DFT results

DFT-LDA predicts that SrBaZrVO6 (F-43m) has an average DOS within approximately ±0.2 eV of the Fermi level of 0.373 states/eV per atom, a spin polarisation of the electronic states near the Fermi level of 64.30 % and a maximum site-projected spin moment of 0.800 μB.
GGA-PBEsol gives silicon carbide (P-4m2) an average DOS within approximately ±0.2 eV of the Fermi level of 0.236 states/eV per atom.
GGA-PBEsol gives Mn2Se3 (R-3c) an average DOS within approximately ±0.2 eV of the Fermi level of 0.629 states/eV per atom and a maximum site-projected spin moment of 2.647 μB.
vdW-DF2 gives Hf3ZrAs4O2 (Amm2) an average DOS within approximately ±0.2 eV of the Fermi level of 0.135 states/eV per atom.
LAK gives CaRu2BPb2 (P4/mmm) an average DOS within approximately ±0.2 eV of the Fermi level of 0.306 states/eV per atom.
GGA-PBEsol gives Cr8Al (I4/mmm) (+1% [001] uniaxial strain) an average DOS within approximately ±0.2 eV of the Fermi level of 0.753 states/eV per atom, a strain-induced change in total energy of 1.459 meV/atom and a uniaxial stress σ (positive in tension) of 4.054 GPa.
r²SCAN predicts that Co8NiAg (P3m1) has an average DOS within approximately ±0.2 eV of the Fermi level of 0.618 states/eV per atom, a spin polarisation of the electronic states near the Fermi level of -58.71 % and a maximum site-projected spin moment of 1.861 μB.
GGA-PBEsol predicts that La2Sc4Sb2S (Cm) (at the lattice parameters of La2Sc4As2S) has an average DOS within approximately ±0.2 eV of the Fermi level of 0.876 states/eV per atom.
r²SCAN gives ordered In2Se0.5S0.5 (Amm2) (biaxially strained by +1% in the (001) plane) an average DOS within approximately ±0.2 eV of the Fermi level of 0.208 states/eV per atom, a strain-induced change in total energy of 1.026 meV/atom and an average in-plane stress (tensile positive) of 0.608 GPa.
vdW-DF3-opt1 predicts that B20 PtAl (P213) (+1.5% [110] uniaxial strain, lateral dimensions fixed) has an average DOS within approximately ±0.2 eV of the Fermi level of 0.218 states/eV per atom.
MVS predicts that AgPd5Cd2 (I4/mmm) has an average DOS within approximately ±0.2 eV of the Fermi level of 0.527 states/eV per atom.
HSE gives Sc3CuO (P4/mbm) an average DOS within approximately ±0.2 eV of the Fermi level of 0.461 states/eV per atom.
GGA-PBEsol predicts that Ba2ZnAl (Imm2) (-0.75% biaxial strain in the (100) plane) (remark: doubtful: the k-mesh, or the interpolation on it, may be too coarse) has an average DOS within approximately ±0.2 eV of the Fermi level of 0.758 states/eV per atom, an average band velocity magnitude at E_F of 3.642 10⁵ m/s and a strain-induced change in total energy of 0.704 meV/atom.
DFT-LDA gives Sc2TiZnN (P4/mmm) (-1.5% [001] uniaxial strain) an average DOS within approximately ±0.2 eV of the Fermi level of 0.550 states/eV per atom, a strain-induced change in total energy of 3.372 meV/atom and a uniaxial stress σ (positive in tension) of -4.639 GPa.
vdW-DF2 predicts that HfPtNi4 (F-43m) (strained +2.25% in shear between [001] and [110]) has an average DOS within approximately ±0.2 eV of the Fermi level of 0.977 states/eV per atom.
rev-vdW-DF2 gives Co4STe3 (P4mm) an average DOS within approximately ±0.2 eV of the Fermi level of 1.100 states/eV per atom.
GGA-PBEsol predicts that VCu (P4/mmm) has an average DOS within approximately ±0.2 eV of the Fermi level of 1.088 states/eV per atom, an average band velocity magnitude at E_F of 4.043 10⁵ m/s, an elastic stiffness constant C11 of 332.1 GPa, an elastic stiffness constant C12 of 70.74 GPa, an elastic stiffness constant C13 of 157.4 GPa and an elastic stiffness constant C33 of 249.3 GPa.
optB88-vdW gives NbRuIrCu (Pmmm) (biaxially strained by -1.2% in the (001) plane) an average DOS within approximately ±0.2 eV of the Fermi level of 0.956 states/eV per atom, an average band velocity magnitude at E_F of 2.762 10⁵ m/s, a strain-induced change in total energy of 4.620 meV/atom and an average in-plane stress (tensile positive) of -4.247 GPa.
DFT-LDA gives Ba2TaO4 (I4/mmm) (+1.6% [001] uniaxial strain) an average DOS within approximately ±0.2 eV of the Fermi level of 0.326 states/eV per atom.
r²SCAN gives InB3NP3 (Pm) (at the lattice parameters of GaB3NP3) an average DOS within approximately ±0.2 eV of the Fermi level of 0.142 states/eV per atom.
rMS-RPBEl gives Au2In2Sn (P-3m1) (remark: doubtful: the k-mesh, or the interpolation on it, may be too coarse) an average DOS within approximately ±0.2 eV of the Fermi level of 0.375 states/eV per atom.
DFT-LDA predicts that CoNi (Pmma) (20 GPa) has an average DOS within approximately ±0.2 eV of the Fermi level of 1.069 states/eV per atom, an average band velocity magnitude at E_F of 2.531 10⁵ m/s, a spin polarisation of the electronic states near the Fermi level of -71.00 % and a maximum site-projected spin moment of 1.549 μB. When CoNi (Fm-3m) at ambient pressure is measured, the ordered moment is 1.8 μB (for Co, neutron diffraction).
r²SCAN gives HfPb2 (Cmcm) (remark: doubtful) an average DOS within approximately ±0.2 eV of the Fermi level of 0.362 states/eV per atom.
r²SCAN predicts that V2Rh2GaAl (P-6m2) has an average DOS within approximately ±0.2 eV of the Fermi level of 0.515 states/eV per atom.